Simulation summary

SnSe, doped with 10^20.3 cm⁻³ Na, grown at 700 °C with anion share 1 was studied in VASP (PBEsol) (remark: in holes, at the solubility limit), where its log₁₀ of the upper limit on doping in cm⁻³ equals 20.87.
hexagonal NbAlB₄ [P6/mmm] was studied in r2SCAN meta-GGA, where its magnetic moment per atom equals 0.0 Bohr magnetons per atom.
orthorhombic ZrTiSnSi₃ [Cmcm] was studied in a learned potential, on a structure that the potential relaxed and DFT didn't, where its equilibrium volume V0 from ML force field relaxation only (no DFT relaxation) equals 17.00 Å3/atom, its ΔEf with both energy and relaxation from an ML potential instead of DFT equals -0.476 eV per atom and its energy relative to competing phases from a machine-learning potential, on a geometry optimized with the potential but not with DFT equals 95 meV per atom.
hexagonal CsCdCl₃ (cesium cadmium chloride) [P6₃/mmc] was studied in r²SCAN+rVV10, where its EST (hole) equals 0.52 eV and its separation between the STH level and the top of the valence band equals 2.16 eV.
Within HSE (33% exact exchange) with Kumagai-Oba correction, a solid solution of 10 mol% GaAs in GaSb, Zn-doped at a level of 10^18.85 cm⁻³, grown under hydrogen (10^−1 bar, 400 °C, anion share 0.7) and thermally annealed at 400 °C is found to have an acceptor ionization energy of 0.0119 eV.
Within r²SCAN+rVV10, orthorhombic Ba₃SnO [Imma] is found to have an enthalpy of formation of -1.7 eV per atom.
Within HSE06 defect energies with mass action, WSe₂ with 10^20.7 niobium dopant atoms per cubic centimetre, synthesized at 1100 °C with the anion share set to 0.55 is found to have a log10 of the hole concentration in cm⁻³ of 20.70, a log10 dopant solubility [cm^-3] of 21.03 and a dopant supersaturation of -0.228 eV.
Within r2SCAN meta-GGA, tetragonal TcCoAl₄ [P4/mmm] is found to have a magnetic moment per atom of 0.2 Bohr magnetons per atom.
orthorhombic Y₂Ni₂Ga [Immm] was studied in r2SCAN meta-GGA, where its magnetic moment per atom equals 0.0 Bohr magnetons per atom.
orthorhombic Rb₂Si₃B₂O₁₀ [Fdd2] was studied in r2SCAN meta-GGA, where its magnetic moment per atom equals 0.0 Bohr magnetons per atom.
Hf2BCl2 [R-3m] was studied in rev-vdW-DF2, where its magnetic moment per atom equals 0.0 Bohr magnetons per atom.
Within r²SCAN+rVV10, tetragonal PbSnTe₂ [P4/nmm] is found to have a cell volume per atom of 33 Å3/atom.
Within DFT (PBE), the (111) surface of RbPt2 [Fd-3m] is found to have an E_vac − EF of 2.3 eV.
triclinic BaSb₂F₁₂ (barium hexafluoroantimonate) [P1̄] was studied in r²SCAN+rVV10, where its theoretical density equals 4.86 g/cc, its formation energy ΔEcp relative to the most competing phases equals -52 meV per atom and its cohesive energy per atom equals 4.17 eV per atom.
Within r2SCAN meta-GGA, trigonal K₂ThP₂ [P3̄m1] is found to have a cell volume per atom of 30 Å3/atom.
Within band alignment (HSE06, as a correction to r²SCAN+rVV10), triclinic Be₃Ga₇AlI₁₆(201̄) surface [P1] (against: Si) is found to have a HSE06 conduction band offset at the most stable surface relative to Si of 1.44 eV, a HSE06 hole injection barrier from silicon at the most stable surface of 0.30 eV and a lowest barrier to carrier injection from silicon with the HSE06 hybrid functional of 0.30 eV.